When a free-standing (0001) film of 10 cation layers cut from wurtzite (P63mc) AlN (2×2 cell, with 3 × (OH⁻ added on the positive face and H⁺ added on the negative face) per 33 Å² cell) is calculated with r²SCAN+rVV10 (remark: not checked against measurements), the mean M–(μ_3-O) bond distance on the face with positive bound charge is 1.90 Å and the average q_Bader of O bound to 3 cations (P+ face) is -1.69 e.

We ran DFT-HSE06 on oxygen interstitial (O_i) in a-In-Ga-Zn-O with In:Ga:Zn = 1:4:1 (at a site where it rests at charge 0 as a peroxide ion, with O bonded to Ga at 1.89 Å, In at 2.11 Å, and O bonded to Ga at 1.94 Å, Zn at 2.10 Å) (remark: a learned potential made the glass; not checked against measurements, and a related check on crystals missed; the RPA puts such levels lower in energy; one site in one model) and found that its E_CBM - E(0/2-) is 1.32 eV.

When a substitutional zinc atom adjacent to a substitutional nitrogen atom in diamond cubic silicon in Fd-3m, No. 227 (charge 0, spin 1/2, about Cs symmetry, nucleus: Si with 4 Si at 2.35 to 2.36 Å, 3.84 Å from the atom with the most spin, mean of 2 alike) is calculated with PBEsol on HSE06 geometries, the spin density integrated over the atom's Voronoi cell is 0.014 electrons.

When SiMe3F adsorbed on bare α-Al2O3(0001) (coverage 0.73 per nm², reacted: split into SiC2H6F (on Al and O) and CH3 (on Al), 1 Si-C bond opened) is calculated with RPBE-D3//r²SCAN+rVV10 (remark: not checked against measurements; other products may be lower), the reactive chemisorption energy, gas-phase reference (negative = exothermic) is -1.43 eV.

When an O atom (of a hydroxyl; neighbours Ga at 1.88 Å (which has 4 O), Ga at 1.99 Å (5 O); H at 0.974 Å; 0.97 Å from the defect) at an O vacancy holding two H (charge +2; as one H on metal and a hydroxyl; the missing O was bonded to 3 Ga; nearest metals Ga at 1.8 Å, Ga at 1.9 Å, Ga at 2.2 Å, Ga at 3.4 Å and Ga at 3.7 Å) in amorphous Ga-Zn oxide (Ga:Zn = 5:1) is calculated with LAK on r²SCAN geometries (remark: such values missed their lab check; a learned potential made the glass), the electric quadrupole coupling constant C_Q of the O-17 nucleus is -6.66 MHz and the EFG asymmetry parameter η is 0.56.

We ran r²SCAN+rVV10 on a slab model of the orthorhombic Pca21 Hf0.5Zr0.5O2 (001) surface (free-standing, 6 cation layers) (polar axis c, Hf and Zr in alternate planes, 1×2 cell, with 2 × (OH⁻ added on the positive face and H⁺ added on the negative face), doped with 2 N for O and 1 O vacancy per 53 Å² cell, dopants in the outermost cation layer at the polarization's positive face) (remark: not checked against measurements; includes a lasting rearrangement of the host; sensitive to the arrangement of H) and found that its change in vacuum-level offset upon doping (positive-polarization face minus negative-polarization face) is 0.36 eV.

We ran ωB97M-V//ωB97X-D3(BJ) on the gas-phase dissociative ionization e⁻ + Fe(CO)4(NCMe) → Fe(CO)3(NCMe) + CO⁺ + 2 e⁻ (NCMe: acetonitrile) (remark: not checked against measurements; the double hybrid and the other functionals disagree) and found that its thermodynamic threshold energy at 0 K is 15.17 eV.

We ran DFT-r2SCAN on a Si dangling bond (backed by three Si, a centre of the Pb family) near the interface of SiO2 on Si0.75Ge0.25(110) pseudomorphic to Si (0.9 Å into the Si0.75Ge0.25 from interface 1, total charge +1, reaction: Si-H + H on an anion → bare Si + H2) (remark: one path at one site in one model; only H's modes are counted; the same calculation in HSE06 missed its lab check) and found that its zero-point vibrational energy (ZPVE) correction to the forward barrier height, with H is -0.153 eV, its zero-point energy correction to the forward activation energy, with deuterium is -0.108 eV, its zero-point energy correction to the reverse barrier for hydrogen is 0.011 eV, its zero-point vibrational energy correction to the reverse activation barrier, deuterium isotope is 0.008 eV, its ΔE_ZPE (reaction, H) is -0.164 eV and its ZPE correction to ΔE_rxn with D in place of H is -0.116 eV.

We ran BEEF-vdW on rescaled rev-vdW-DF2 geometries on Ga substituting for one Si atom at a depth of 0.4 Å in Si-terminated TaSi2(10-12) (remark: the same calculation in rev-vdW-DF2 missed its lab check on pure metals) and found that its ΔE_sub (Ga from GaH3(g) − 3/2 H2(g), Si to Si(s)) is -1.30 eV and its segregation energy relative to the equivalent site 4.2 Å below the surface (negative if this site is favored) is -0.55 eV.

We ran rev-vdW-DF2 on adsorbed layer of W atoms on Si-terminated tetragonal WSi2(112) (1.24 nm² cell) (remark: not checked against measurements; the surface itself rearranges; lies above a mixture of thinner and denser layers in rev-vdW-DF2; may be far too high, as forms that rebuild the surface were set aside) and found that its mean energy of formation per adsorbate from W(s) at 9.6 per nm² is 0.98 eV.

When an O atom (neighbours Ga at 1.86 Å (which has 5 O), Zn at 1.87 Å (4 O), In at 2.05 Å (5 O); 2.51 Å from the defect) at an O vacancy (charge +2; the missing O was bonded to 2 In and 2 Zn; nearest metals Zn at 2.2 Å, Zn at 2.4 Å, In at 2.5 Å, In at 2.7 Å and Ga at 2.9 Å) in amorphous multicomponent oxide with In, Ga and Zn cations in a mole ratio of 2:1:1 is calculated with r²SCAN with half a core hole (remark: such values missed their lab check; a learned potential made the glass; includes a lasting rearrangement of the glass), the O K-edge XAS onset shift vs. the same atom in the defect-free structure is 0.32 eV and the ΔE_centroid (O K-edge XAS, relative to the same atom without the defect) is 0.25 eV.

When O at the coincidence interface of Mo(110) with Al-terminated α-Al2O3(0001) (most stable interstitial site, one solute atom per 0.77 nm², matched at 11:4 surface cells, rotated by 7.1°, Al2O3 strained by 2.4% and -3.9%) is calculated with DFT-r2SCAN (remark: not checked against measurements; an idealized interface, with no sites tried inside the Al2O3; the cell's two interfaces act on each other across the thin layer), the ΔE_seg from a bulk Mo interstitial site (negative = attractive) is -4.06 eV.

When the reaction O-H* + SiH3Cl → O-SiH3* + HCl on methylated amorphous SiO2 with 2.8 Si-CH3/nm² and 1.4 OH/nm² (model of SiOCH) (1.45 nm² cell, gas at 10 Pa) is calculated with transition-state theory on HSE06-D3(BJ)//r²SCAN+rVV10 (remark: r2SCAN+rVV10 missed its lab check on sticking probabilities; one patch of a glass that a learned potential made; the slab may have a lower form), the base-10 logarithm of the per-site net rate in s⁻¹ at 150 °C, assuming no competing reactions is -6.9, the base-10 logarithm of the per-site net rate in s⁻¹ at 250 °C, assuming no competing reactions is -5.5, the base-10 logarithm of the per-site net rate in s⁻¹ at 350 °C, assuming no competing reactions is -4.5 and the base-10 logarithm of the per-site net rate in s⁻¹ at 450 °C, assuming no competing reactions is -3.8.

We ran scalar-relativistic Hartree-Fock on an isolated pair of neutral Ga and Sb atoms (lowest electronic state found, relative to the separate atoms) (remark: not checked against measurements) and found that its interatomic potential at 2.2 Å is 0.623 eV and its interatomic potential at 2.4 Å is -0.072 eV.

When interstitial Cr in h-BN in P63/mmc is calculated with DD-RSH-CAM (remark: a lower state may be missing; less sure for a partly filled d or f shell; this method missed its lab check), the E(2+/+) - E_VBM is 2.36 eV, the E_CBM - E(2+/+) is 4.37 eV, the E(+/0) - E_VBM is 5.38 eV, the E_CBM - E(+/0) is 1.35 eV, the E(0/-) - E_VBM is 6.20 eV and the E_CBM - E(0/-) is 0.53 eV.

We ran r²SCAN+rVV10 on rutile TiO2 with 2 Al_Ti and 1 V_O per 16-f.u. cell (lowest arrangement found, (101) film strained 50% of the way to the lattice of RuO2, space group P1, the ideal rutile cell's axes) (remark: this method missed its lab check; the rutile cell can't hold a distortion that may lower it; for one orientation of the dopants; the cell is polar, so this may be a frozen ferroelectric's response; r2SCAN+rVV10 missed a lab check of how strain shifts anatase's soft mode; undoped rutile TiO2 comes out much too soft) and found that its soft-mode frequency ωs in the a direction is 85 1/cm, its soft-mode frequency along the b axis is 85 1/cm, its soft-mode frequency along the c axis is 46 1/cm, its relative contribution of the soft mode to the lattice dielectric constant along a is 0.41, its relative contribution of the soft mode to the lattice dielectric constant along b is 0.38 and its soft-mode fraction of the ionic dielectric constant along c is 0.72.

We ran RPBE//rev-vdW-DF2 on the reaction CH3NCH2O* + O* → CH3NCHO* + OH* on Cu(111) (remark: not checked against measurements) and found that its ΔE_rxn (species adsorbed separately) is -1.55 eV.

When AlPt2Mg3 in Fd-3m, No. 227 (r2SCAN structure) is calculated with LAK + Boltzmann transport with a constant relaxation time (remark: the same calculation in r2SCAN missed its lab check on Hall coefficients for a constant mean free path), the initial slope dρ_H/dB of the ordinary Hall resistivity at 295 K (negative if electron-like) is -2.83 ×10⁻¹⁰ m³/C.

When the polar dissociation of an isolated PHBr2 molecule to PBr2⁺ and H⁻ by electron impact is calculated with r²SCAN-D4//ωB97X-D3(BJ) (remark: not checked against measurements), the thermodynamic threshold energy at 0 K is 10.67 eV.

We ran HSE06 on r²SCAN geometries on an O atom (neighbours Ga at 1.86 Å (which has 4 O), Ga at 1.86 Å (3 O), In at 2.18 Å (6 O); 5.42 Å from the defect) at an O vacancy holding one H (charge 0; as H on metal; the missing O was bonded to 2 In and 2 Zn; nearest metals Zn at 1.9 Å, In at 2.1 Å, In at 2.3 Å, Zn at 2.4 Å and Ga at 2.7 Å) in amorphous In-Ga-Zn oxide (In:Ga:Zn = 2:1:2) (remark: a learned potential made the glass; it may ionize in a larger cell; this form is never the stable one in HSE06) and found that its s contribution to the local spin moment in the PAW sphere is 0.007 electrons and its spin-up minus spin-down p occupancy of the atom's PAW sphere is 0.057 electrons.

When an extra Ca atom in OSG (SiCOH) with a methyl group on every Si (charge +2, Fermi level at mid-gap, mean over cells' lowest sites) is calculated with HSE06 on r²SCAN geometries (remark: not checked against measurements; the glass is a bond-switching model), the solution energy relative to a free Ca atom is -2.74 eV.

When the reaction Al (adatom) + Si (top layer) → Al (top layer) + Si (adatom) (an adatom's exchange into the top layer) on adsorbate-free Si0.75Ge0.25(001)-(2×1) with its in-plane lattice constrained to that of Si (−1.0%) (2.36 nm² cell) is calculated with transition-state theory on RPBE//r²SCAN+rVV10 (remark: not checked against measurements; one random arrangement of the alloy), the log k (base 10, s⁻¹), 400 °C is 3.2, the log k (base 10, s⁻¹), 600 °C is 5.4, the log k (base 10, s⁻¹), 800 °C is 6.8 and the log k (base 10, s⁻¹), 1000 °C is 7.8.

We ran ωB97M-V//ωB97X-D3(BJ) on gaseous RhOI⁻ (quartet, anion of: iodooxorhodium) (remark: the doublet is spin-contaminated, so the true gap may differ much) and found that its ΔE_elec (doublet − quartet) is 0.36 eV.

When fluorine substituting for oxygen in amorphous indium gallium oxide with In:Ga = 3:1 (mean over sites, Fermi level at the conduction band minimum, against ½F2 and ½O2) is calculated with DD-PBE0 (remark: a learned potential made the glass; not checked against measurements; some sites trap no further electrons), the formation energy of the defect in the +1 charge state is -0.79 eV.

When a Zn atom (neighbours O at 1.90, 1.91 and 1.96 Å; H at 1.71 Å; nearest metal Zn at 3.01 Å; 1.71 Å from the defect) at an O vacancy holding two H (charge +1; as two H on metals; the missing O was bonded to 4 Zn; nearest metals Zn at 1.8 Å, Zn at 1.9 Å, Zn at 2.3 Å, Zn at 2.4 Å and Zn at 3.1 Å) in amorphous indium-zinc oxide (1:5 In:Zn) is calculated with DFT-r2SCAN (remark: a learned potential made the glass; the structure isn't a minimum in HSE06; the isotropic part lacks core polarization; this form is never the stable one in HSE06), the isotropic part of the ⁶⁷Zn hyperfine interaction is -15.9 MHz, the ⁶⁷Zn hyperfine principal value (smallest in magnitude) is -0.2 MHz, the intermediate-magnitude ⁶⁷Zn A-tensor principal component is -18.8 MHz and the ⁶⁷Zn hyperfine tensor eigenvalue of greatest magnitude is -28.6 MHz.

When one Mn atom on free-standing graphene with a single C vacancy (where it lands) is calculated with r²SCAN+rVV10 (remark: this method missed its lab check), the distance from the sheet's mid-plane is 1.17 Å.

When wurtzite AlN containing 16.7 at.% chromium relative to total cations (stress-free, one quasi-random Al40Cr8N48 cell) is calculated with DFT (LDA) (remark: not checked against measurements), the lattice parameter a is 3.111 Å and the lattice parameter c is 4.931 Å.

We ran DFT-PBEsol on Ni on B's site in cubic BAs in F-43m (charge -1, 2 unpaired electrons) (remark: from a small supercell, whose images affect the defect strongly; sensitive to a small gap between the defect's levels) and found that its Ni–As stretching force constant for the 4 nearest As neighbors is 11.2 eV/Å².

When the reaction Me-amd* → CH3NC(CH3)NCH2* + H* on Al/Ni-terminated NiAl(110) (Me-amd: N,N'-dimethylacetamidinate) is calculated with rev-vdW-DF2 (remark: not checked against measurements), the ΔE_rxn (species adsorbed separately) is 0.25 eV.

We ran DFT-r2SCAN on a Zn atom (bonded to 4 O; 3.17 Å from the defect) at an O vacancy (charge 0; the missing O was bonded to 2 In and 2 Zn; nearest metals Zn at 1.7 Å, In at 1.9 Å, In at 2.1 Å, Zn at 2.6 Å and Zn at 3.2 Å) in amorphous InGaZnO4 (cooled at 270 K/ps) (remark: not checked against measurements; a learned potential made the glass; with the core hole its sign may differ) and found that its initial-state Zn 1s core-level shift (CLS) from the mean Zn binding energy in the defect-free film is 0.37 eV and its Zn 1s BE shift (initial state only, same atom, defective minus pristine) is 0.11 eV.

We ran RPBE//rev-vdW-DF2 on SiHF3 adsorbed on Si-terminated C54-TiSi2(111) (remark: the same calculation in rev-vdW-DF2 missed its lab check; a pose with a barely broken bond is lower; some starts fell apart, so it may be short-lived) and found that its adsorbate binding energy (negative = attractive) is 0.08 eV and its formation energy relative to HF(g), SiH4(g) and H2(g) is -3.44 eV.

We ran HSE06 ΔSCF on r²SCAN geometries on tin on the hafnium site adjacent to aluminum on the hafnium site in baddeleyite-type hafnium oxide (charge -3, atom: O with 1 Al at 1.84 Å, 1 Hf at 2.05 Å and 1 Sn at 2.21 Å, 1.8 Å from the defect) (remark: such values missed their lab check) and found that its O 1s binding energy shift with respect to the corresponding site in the pristine bulk is -1.32 eV and its O 1s core-level binding energy shift relative to the average over O sites in the perfect crystal is -1.58 eV.